Calculated properties

DFT (r2SCAN) gives the (11-20) surface of CdSnAsSb in R3m (6.7 Å film) a DOS within ~0.2 eV of E<sub>F</sub> of 0.278 states/eV per atom.
DFT (LDA) predicts that a (010) slab of O<sub>4</sub>WY in C2/c (thickness t = 10.9 Å) has a DOS within ~0.2 eV of E<sub>F</sub> of 0.526 states/eV per atom.
r2SCAN+D3(BJ) predicts that the (11-20) surface of ScInO in R-3m (10.3 Å film) has a DOS within ~0.2 eV of E<sub>F</sub> of 0.299 states/eV per atom.
HSEsol gives a (110) slab of CaHf<sub>4</sub>Zn<sub>5</sub> in P4/mmm (thickness t = 7.0 Å) a DOS within ~0.2 eV of E<sub>F</sub> of 0.581 states/eV per atom.
DFT (LDA) gives a (11-20) slab of Al<sub>4</sub>Ge<sub>2</sub>NiY in R-3m (thickness t = 10.2 Å) a DOS within ~0.2 eV of E<sub>F</sub> of 0.315 states/eV per atom.
hybrid DFT (HSE06) predicts that a (100)-oriented film of LaMg<sub>2</sub>Zn<sub>2</sub> (≈9-Å-thick layer with the outermost La substituted by Sc, indices in the ordered crystal's lattice basis) has a DOS within ~0.2 eV of E<sub>F</sub> of 0.530 states/eV per atom.
HISS predicts that the (001) surface of Ti3Zn2N in P4132 (5.1 Å film) has a DOS within ~0.2 eV of E<sub>F</sub> of 0.580 states/eV per atom.
BEEF-vdW predicts that a (001) slab of S<sub>2</sub>Zr<sub>5</sub> in C2/c (thickness t = 6.4 Å) has a DOS within ~0.2 eV of E<sub>F</sub> of 0.860 states/eV per atom.
MS1 gives a (001) slab of CrPd<sub>4</sub> in I4/m (thickness t = 3.9 Å) (remark: not the ground state) a DOS within ~0.2 eV of E<sub>F</sub> of 1.115 states/eV per atom, a spin polarization P close to the Fermi level of 60.35 % and a maximum local spin moment of 3.539 μ_B.
HSEsol gives a (110) slab of CoFe<sub>6</sub>NiPt<sub>2</sub> in P4mm (thickness t = 3.8 Å) a DOS within ~0.2 eV of E<sub>F</sub> of 0.255 states/eV per atom, a spin polarization P close to the Fermi level of -22.33 % and a maximum local spin moment of 3.590 μ_B.
r2SCAN+SOC gives a (110) slab of Al<sub>2</sub>AuSc<sub>3</sub> in P4/mmm (thickness t = 12.0 Å) a DOS within ~0.2 eV of E<sub>F</sub> of 0.718 states/eV per atom.
DFT (r2SCAN) predicts that a (101) slab of Ga<sub>2</sub>HfMo<sub>2</sub> in P4/mbm (thickness t = 10.6 Å) has a DOS within ~0.2 eV of E<sub>F</sub> of 0.507 states/eV per atom.
DFT (PBEsol) gives a (100) slab of AgGaSc in Immm (thickness t = 6.7 Å) a DOS within ~0.2 eV of E<sub>F</sub> of 0.970 states/eV per atom.
hybrid DFT (HSE06) gives a (11-20) slab of CoNi<sub>2</sub>Pd in R3m (thickness t = 6.4 Å) (remark: doubtful: the cells may be in different spin or electronic states, so their differences needn't come from the stated change) a DOS within ~0.2 eV of E<sub>F</sub> of 0.202 states/eV per atom and a spin polarization P close to the Fermi level of 14.16 %.
N12 predicts that ordered ZrS<sub>0.5</sub>Se<sub>0.5</sub>Te in Pm has a DOS within ~0.2 eV of E<sub>F</sub> of 0.212 states/eV per atom.
DFT (PBEsol) predicts that a (010) slab of AgRh<sub>2</sub>Zn<sub>3</sub> in Cmmm (thickness t = 6.3 Å) has a DOS within ~0.2 eV of E<sub>F</sub> of 0.350 states/eV per atom.
DFT (PBEsol) predicts that a (0001) slab of Co<sub>3</sub>Ta in P6<sub>3</sub>/mmc (thickness t = 8.2 Å) has a DOS within ~0.2 eV of E<sub>F</sub> of 0.893 states/eV per atom, a spin polarization P close to the Fermi level of -71.16 % and a maximum local spin moment of 1.070 μ_B.
HSEsol+SOC gives the (110) surface of WRu2Si in P4/mmm (4.0 Å film) a DOS within ~0.2 eV of E<sub>F</sub> of 0.834 states/eV per atom.
DFT (LDA) gives a (110) slab of C<sub>5</sub>Nb<sub>2</sub>Ti<sub>3</sub> in C2/m (thickness t = 8.7 Å) a DOS within ~0.2 eV of E<sub>F</sub> of 0.329 states/eV per atom.
Experiment gives GaMn3 (D0_22, I4/mmm) an ordered moment of 3.29 μB (for Mn, 2b site, total magnitude, tilted 21 deg from c-axis, neutron diffraction). HSE12s predicts that GaMn<sub>3</sub> in P6<sub>3</sub>/mmc (remark: not the ground state) has a DOS within ~0.2 eV of E<sub>F</sub> of 0.490 states/eV per atom, a spin polarization P close to the Fermi level of -53.51 % and a maximum local spin moment of 3.792 μ_B.
DFT (LDA) predicts that HfN<sub>5</sub>Ti<sub>2</sub>V<sub>2</sub> in I4/mmm has a DOS within ~0.2 eV of E<sub>F</sub> of 0.558 states/eV per atom.
hybrid DFT (HSE06) gives a (001) slab of AlCo<sub>8</sub> in I4/mmm (thickness t = 3.5 Å) (remark: doubtful: the cells may be in different spin or electronic states, so their differences needn't come from the stated change) a DOS within ~0.2 eV of E<sub>F</sub> of 0.161 states/eV per atom, a spin polarization P close to the Fermi level of 84.53 % and a maximum local spin moment of 2.192 μ_B.
hybrid DFT (HSE06) predicts that a (001)-oriented film of Ag<sub>3</sub>Au<sub>4</sub>In<sub>2</sub> (≈8-Å-thick layer with the outermost Ag substituted by Sn, indices in the ordered crystal's lattice basis) has a DOS within ~0.2 eV of E<sub>F</sub> of 0.261 states/eV per atom.
DFT (r2SCAN) gives a (010) slab of Ag<sub>4</sub>Pd<sub>3</sub> in Immm (thickness t = 4.0 Å) a DOS within ~0.2 eV of E<sub>F</sub> of 0.483 states/eV per atom.
TM predicts that a (010) slab of MgNiSi in Pnma (thickness t = 4.0 Å) has a DOS within ~0.2 eV of E<sub>F</sub> of 0.499 states/eV per atom.
DFT (r2SCAN) predicts that Fe<sub>5</sub>Si in P4/mmm has a DOS within ~0.2 eV of E<sub>F</sub> of 0.482 states/eV per atom, a spin polarization P close to the Fermi level of -28.99 % and a maximum local spin moment of 2.806 μ_B.
hybrid DFT (HSE06) gives a (010) slab of HfSc<sub>4</sub>Y in Amm2 (thickness t = 9.8 Å) a DOS within ~0.2 eV of E<sub>F</sub> of 1.008 states/eV per atom.
SOGGA predicts that a (100) slab of Ir<sub>2</sub>La<sub>2</sub>P<sub>3</sub>Pt<sub>2</sub> in I-4m2 (thickness t = 4.1 Å) has a DOS within ~0.2 eV of E<sub>F</sub> of 0.652 states/eV per atom.
GAM gives ZrTiSn in I4/mmm a DOS within ~0.2 eV of E<sub>F</sub> of 0.974 states/eV per atom.
r2SCAN+SOC gives Nb5Ge in Cmmm a DOS within ~0.2 eV of E<sub>F</sub> of 0.757 states/eV per atom.
DFT (PBEsol) predicts that a (110) slab of CrNi<sub>4</sub> in I4/m (thickness t = 3.9 Å) has a DOS within ~0.2 eV of E<sub>F</sub> of 1.882 states/eV per atom.
r2SCAN+SOC predicts that a (100) slab of In<sub>6</sub>La<sub>5</sub>Sr in Immm (thickness t = 8.3 Å) has a DOS within ~0.2 eV of E<sub>F</sub> of 0.952 states/eV per atom.